Computed values

RbOH·3H2O in P21/c, no. 14
functional: r2SCAN+rVV10 shifted to the HSE06 gap
refractive index at 589 nm for light polarized along b: 1.48
refractive index at 589 nm for light polarized at 12° to a: 1.48
refractive index at 46° from [001] at a wavelength of 589 nm: 1.50

CsLi2TlCl6 in Cm, no. 8
functional: r2SCAN+rVV10 shifted to the HSE06 gap
n (λ = 589 nm, E nearly ⊥ bc): 1.80
refractive index at 589 nm for light polarized along b: 1.81
refractive index at 3° from [001] at a wavelength of 589 nm: 1.81

MgMn3TiO8 in P1
functional: r2SCAN+U shifted to the HSE06 gap
refractive index at 589 nm approximately along c*: 2.13
n (λ = 589 nm, E at 8° to b): 2.30
refractive index at 589 nm for light polarized at 12° to a: 2.34

RbAsBrF3 in P-1, no. 2
functional: r2SCAN shifted to the HSE06 gap
refractive index at 589 nm for light polarized at 50° to a: 1.61
refractive index at 33° from [001] at a wavelength of 589 nm: 1.78
n (λ = 589 nm, E at 6° to b): 1.80